First-principles data

With HSE06 on r2SCAN geometries, we obtain for a Ga atom (bonded to 4 O; 3.24 Å from the defect) at an O vacancy holding one H (charge +1; as H on metal; the missing O was bonded to 1 In and 2 Zn; nearest metals Zn at 1.8 Å, In at 2.2 Å, Zn at 2.9 Å, Ga at 3.1 Å and Ga at 3.2 Å) in a-InGaZnO₄ at a low density of 5.24 g/cm³ (remark: such values missed their lab check; a learned potential made the glass) a ⁷¹Ga quadrupole coupling constant (C_Q) of -13.6 MHz. With LAK on r2SCAN geometries, we obtain for a Ga atom (neighbours O at 1.86, 1.87, 1.88 and 1.90 Å; nearest metal Ga at 2.89 Å; 2.11 Å from the defect) at an O vacancy (charge +2; the missing O was bonded to 3 Ga; nearest metals Ga at 1.9 Å, Ga at 2.0 Å, Ga at 2.1 Å, Ga at 2.7 Å and Ga at 2.9 Å) in am-Ga₂O₃ (remark: such values missed their lab check; a learned potential made the glass) a ⁷¹Ga quadrupole coupling constant (C_Q) of -16.8 MHz and a quadrupolar asymmetry parameter η_Q of 0.78.